crystal, space group, case, method, remark, Bader charge of the Ir atom (defect charge +1) [e], Bader charge of the Ir atom (defect charge 0) [e]
tantalum(V) nitride, "Cmcm, #63", "Ir atom occupying a Ta lattice site, 8f Wyckoff site, 6 N neighbours, mean distance 2.09 Å", r²SCAN, this charge state isn't settled, 1.67, 1.54